Calculated properties

crystal, case, method, remark, result
amorphous In-Ga oxide (In:Ga = 3:1), "In atom (bonded to 5 O at 2.08 to 2.17 Å), defect-free, quenched sample 6", r2SCAN with semicore states, "such values missed their lab check, which had only other elements; a learned potential made the glass", quadrupole coupling C_Q of ¹¹⁵In 274 MHz
amorphous In-Ga-Zn oxide (In:Ga:Zn = 2:1:2), "In atom (bonded to 6 O; to 5 O without the defect; 3.89 Å from the defect) at interstitial H (charge -1; as H on metal; nearest metals Ga at 1.6 Å, Ga at 1.9 Å, Zn at 3.1 Å, In at 3.1 Å and Ga at 3.4 Å)", HSE06 on r2SCAN geometries, "such values missed their lab check, which had only other elements; a learned potential made the glass; usually not the lowest form at this charge; includes a lasting rearrangement of the glass", quadrupole coupling C_Q of ¹¹⁵In -152 MHz
amorphous oxide of In and Zn in the atomic ratio 1:2, "In atom (bonded to 5 O at 2.10 to 2.26 Å), pristine, quenched model 6", LAK on r2SCAN geometries, "such values missed their lab check, which had only other elements; a learned potential made the glass", quadrupole coupling C_Q of ¹¹⁵In -179 MHz
amorphous oxide of In and Zn in the atomic ratio 5:1, "In atom (bonded to 5 O; 3.45 Å from the defect) at an O vacancy holding two H (charge 0; as two H on metals; the missing O was bonded to 3 In; nearest metals In at 1.8 Å, In at 2.2 Å, In at 2.3 Å, In at 3.1 Å and In at 3.3 Å)", r2SCAN, "such values missed their lab check, which had only other elements; a learned potential made the glass; includes a lasting rearrangement of the glass", quadrupole coupling C_Q of ¹¹⁵In -129 MHz; field-gradient asymmetry η 0.56